Calculated properties

1. Nb4W3 [Cm]: r2SCAN density of electronic states g(E) within roughly 0.2 eV on either side of the Fermi level 0.748 states/eV per atom
2. Co$_5$NiAl$_6$(100) [P2/m], film 6.0 angstroms in thickness: r2SCAN+rVV10 density of electronic states g(E) within roughly 0.2 eV on either side of the Fermi level 0.596 states/eV per atom
3. Fe$_3$Ga$_2$(10-11) [R-3m], film 16.7 angstroms in thickness: EV93 density of electronic states g(E) within roughly 0.2 eV on either side of the Fermi level 0.646 states/eV per atom, near-E$_F$ spin polarization -32.00 %, highest spin moment of any atom 2.629 Bohr magnetons
4. Mn$_3$Co, (0001)-oriented film, ~8 Å thick: LDA density of electronic states g(E) within roughly 0.2 eV on either side of the Fermi level 1.368 states/eV per atom
5. MnNi$_2$(001) [I4$_1$/amd], film 10.8 angstroms in thickness: PBEsol density of electronic states g(E) within roughly 0.2 eV on either side of the Fermi level 1.028 states/eV per atom, near-E$_F$ spin polarization 35.09 %, highest spin moment of any atom 3.667 Bohr magnetons
6. NbW$_2$(100) [Cmmm], film 9.5 angstroms in thickness: HISS density of electronic states g(E) within roughly 0.2 eV on either side of the Fermi level 0.668 states/eV per atom
7. La$_6$SbBi$_5$(010) [C2/m], film 20.8 angstroms in thickness: rev-vdW-DF2 density of electronic states g(E) within roughly 0.2 eV on either side of the Fermi level 0.276 states/eV per atom
8. Mg$_4$La$_2$PtCu [Amm2]: HSE06 density of electronic states g(E) within roughly 0.2 eV on either side of the Fermi level 0.429 states/eV per atom